Task: estimate the harmonic transition-state theory on rev-vdW-DF2 result for the reaction Mo(CH2CHCH2)Cp(CO)2* + O* → Mo(CH2CHCH2)(CO)2* + cyclo[CH(O)CHCHCHCH]* on Mo(321) (remark: this method missed its lab check on barriers; an adsorbate's ring lies on the surface, and has nearly left its metal; the barrier may be far too high, as the path may not begin at the reactant's lowest pose; only an estimate, as no saddle converged).
Answer: lg(k$_{f}$/s⁻¹) at 200 °C, site-normalised, unit coverages -12.6, lg(k$_{f}$/s⁻¹) at 300 °C, site-normalised, unit coverages -8.2 and lg(k$_{f}$/s⁻¹) at 400 °C, site-normalised, unit coverages -5.1

Q: What does harmonic transition-state theory on RPBE//rev-vdW-DF2 give for the reaction Rh(C2H4)2(acac)* → Rh(C2H4)2* + acac* on Rh(111) precovered with 10.2 O per nm² (1.57 nm² cell, acac: acetylacetonate) (remark: includes a transfer of charge that depends on the cell, and is probably overstated; may be too fast, as any rise to the separated fragments isn't counted; the reactant is unbound in this method, so this means little)?
A: The log10(k$_{f}$/s⁻¹) at 200 °C is -5.7, the log10(k$_{f}$/s⁻¹) at 300 °C is -2.3 and the log10(k$_{f}$/s⁻¹) at 400 °C is 0.1.

Task: estimate the harmonic transition-state theory on r²SCAN+rVV10//rev-vdW-DF2 result for WOCl$_{4}$(ads) → WCl$_{4}$(ads) + O(ads) on WSi$_{2}$(112) (tetragonal, Si termination, I precoverage 5.6 nm⁻²) (1.24 nm² surface supercell) (remark: the same calculation in rev-vdW-DF2 missed its lab check on clean surfaces' barriers; the surface itself rearranges; the layer rearranges into a higher form than its reference, and a lower one may exist; the layer has a lower arrangement that the search missed; the barrier may be too high, as the path starts above the reactants' lowest state; may include a further rebuilding of the surface; may be too fast, as any rise to the separated fragments isn't counted).
Answer: log10(k$_{f}$/s⁻¹) at 200 °C -2.5, log10(k$_{f}$/s⁻¹) at 300 °C 0.1 and log10(k$_{f}$/s⁻¹) at 400 °C 2.0

Q: What does harmonic transition-state theory on RPBE//rev-vdW-DF2 give for the surface reaction Ni(PF$_{3}$)$_{4}$(ads) → Ni(PF$_{3}$)$_{3}$(ads) + PF$_{3}$(ads) on Al/Ni-terminated NiAl(110) with preadsorbed Ni at a coverage of 21.9 nm⁻² (1.64 nm² surface supercell) (remark: may include the slab's own magnetism; the program warned about an electronic state; only an estimate, as no saddle converged; may be too fast, as any rise to the separated fragments isn't counted; further bonds break past the saddle; the reactant is unbound in this method, so this means little)?
A: The log10(k$_{f}$/s⁻¹) at 200 °C is -3.7, the log10(k$_{f}$/s⁻¹) at 300 °C is -1.1 and the log10(k$_{f}$/s⁻¹) at 400 °C is 0.7.

Task: estimate the harmonic transition-state theory on optB88-vdW//rev-vdW-DF2 result for the reaction Ru(CO)5* + O* → Ru(CO)4* + CO2* on Ru(0001) precovered with 5.0 O per nm² (1.59 nm² cell) (remark: the same calculation in rev-vdW-DF2 missed its lab check on clean surfaces' barriers; a ligand is bound by another atom than usual; an adsorbed state may be short-lived; the barrier may be far too high, as the path may not begin at the reactant's lowest pose; may be too fast, as any rise to the separated fragments isn't counted).
Answer: lg(k$_{f}$/s⁻¹) at 200 °C, site-normalised, unit coverages -9.9, lg(k$_{f}$/s⁻¹) at 300 °C, site-normalised, unit coverages -5.7 and lg(k$_{f}$/s⁻¹) at 400 °C, site-normalised, unit coverages -2.8

Task: estimate the harmonic transition-state theory on RPBE//rev-vdW-DF2 result for the reaction TiI4* → TiI3* + I* on Si-terminated C54-TiSi2(111) precovered with 5.9 I per nm² (1.36 nm² cell) (remark: the layer has a lower arrangement that the search missed; the surface itself rearranges; only an estimate, as no saddle converged; may be too fast, as any rise to the separated fragments isn't counted; the reactant is unbound in this method, so this means little).
Answer: log10(k$_{f}$/s⁻¹) at 200 °C -33.8, log10(k$_{f}$/s⁻¹) at 300 °C -25.9 and log10(k$_{f}$/s⁻¹) at 400 °C -20.3

Q: What does harmonic transition-state theory on r²SCAN+rVV10//rev-vdW-DF2 give for *CHCNH → *CHCN + *H on the Co/Si-terminated CoSi$_{2}$(110) facet (remark: the same calculation in rev-vdW-DF2 missed its lab check on barriers)?
A: The log10(k$_{f}$/s⁻¹) at 200 °C is 5.2, the log10(k$_{f}$/s⁻¹) at 300 °C is 6.6, the log10(k$_{f}$/s⁻¹) at 400 °C is 7.6 and the log10 k$_{b}$ (s⁻¹ per site, unit coverages) at 300 °C is 3.6.

Q: What does harmonic transition-state theory on optB88-vdW//rev-vdW-DF2 give for the elementary step Ru(CH3CH(CH2)CH3)Cl3* + H* → RuCl3* + CH3CH(CH3)CH3* over RuAl(110) with mixed Al/Ru termination (remark: the same calculation in rev-vdW-DF2 missed its lab check on barriers)?
A: The lg(k$_{f}$/s⁻¹) at 200 °C, site-normalised, unit coverages is 3.7, the lg(k$_{f}$/s⁻¹) at 300 °C, site-normalised, unit coverages is 5.5, the lg(k$_{f}$/s⁻¹) at 400 °C, site-normalised, unit coverages is 6.7 and the log10 k$_{b}$ (s⁻¹ per site, unit coverages) at 300 °C is 8.6.

Task: estimate the harmonic transition-state theory on rev-vdW-DF2 result for the reaction Cu(P(CH3)3)(Cp)* → Cu(P(CH3)3)* + (Cp)* on Al-terminated θ-CuAl2(001) precovered with 2.7 CH3CH(CH2)CH3 per nm² (1.83 nm² surface supercell) (remark: this method missed its lab check on clean surfaces' barriers; the surface itself rearranges; a bond is so stretched that an adsorbate may be little more than its pieces; the layer rearranges into a higher form than its reference, and a lower one may exist; the saddle has no imaginary mode on a rigid slab; the search may have missed a lower arrangement of the layer; may be too fast, as any rise to the separated fragments isn't counted).
Answer: log10(k$_{f}$/s⁻¹) at 200 °C 10.6, log10(k$_{f}$/s⁻¹) at 300 °C 11.0 and log10(k$_{f}$/s⁻¹) at 400 °C 11.2

Task: estimate the harmonic transition-state theory on RPBE//rev-vdW-DF2 result for the reaction Ir(EtCp)(cod)* → Ir(cyclo[CCH2CH2CHCHCH2CH2CH])(EtCp)* + H* on Ir(211) precovered with 7.7 O per nm² (1.82 nm² cell, cod: 1,5-cyclooctadiene) (remark: the barrier may be too high, as the path starts above the reactants' lowest state; may be too fast, as any rise to the separated fragments isn't counted).
Answer: log10(k$_{f}$/s⁻¹) at 200 °C -14.3, log10(k$_{f}$/s⁻¹) at 300 °C -9.4 and log10(k$_{f}$/s⁻¹) at 400 °C -6.0

Q: What does harmonic transition-state theory on optB88-vdW//rev-vdW-DF2 give for Si$_{2}$Cl$_{6}$* → SiCl$_{2}$SiCl$_{3}$* + Cl* on Si-terminated ZrSi$_{2}$(021) (c < a < b) (remark: the same calculation in rev-vdW-DF2 missed its lab check on barriers; an adsorbed state has a lower form, perhaps behind a barrier; DFT didn't follow the whole path)?
A: The log10(k$_{f}$/s⁻¹) at 200 °C is 9.3, the log10(k$_{f}$/s⁻¹) at 300 °C is 9.8 and the log10(k$_{f}$/s⁻¹) at 400 °C is 10.1.

Q: What does harmonic transition-state theory on optB88-vdW//rev-vdW-DF2 give for *CH$_{3}$CHCH$_{3}$ → *CH$_{3}$CHCH$_{2}$ + *H on the N/Ti-terminated TiN(100) facet (remark: the same calculation in rev-vdW-DF2 missed its lab check on barriers)?
A: The log10(k$_{f}$/s⁻¹) at 200 °C is 1.7, the log10(k$_{f}$/s⁻¹) at 300 °C is 3.7, the log10(k$_{f}$/s⁻¹) at 400 °C is 5.2 and the log10 k$_{b}$ (s⁻¹ per site, unit coverages) at 300 °C is 8.0.